Task: estimate the SevenNet-l3i5 (machine-learned potential) result for tetragonal Na₂TaNbO₆ [P4/m, no. 83].
Answer: lowest ω_opt(Γ) (< 0 if imaginary) -124.0 1/cm

Q: What does PBEsol give for Fe7Ru [P-6m2]?
A: The lowest ω_opt(Γ) (< 0 if imaginary) is 158.7 1/cm.

Task: estimate the SevenNet-l3i5 (machine-learned potential) result for rhombohedral Li₂NbTaO₆ [R-3, no. 148].
Answer: lowest ω_opt(Γ) (< 0 if imaginary) -99.47 1/cm

Q: What does PBEsol give for tetragonal Ba₃ZrHf₂O₉ [P4/mmm, no. 123] (+1% equibiaxial strain in (001), other strain components zero)?
A: The lowest ω_opt(Γ) (< 0 if imaginary) is 62.46 1/cm, the one-third of the trace of the high-frequency dielectric tensor is 4.790, the directionally averaged long-wavelength refractive index is 2.189 and the optical birefringence (extraordinary minus ordinary) is 0.001.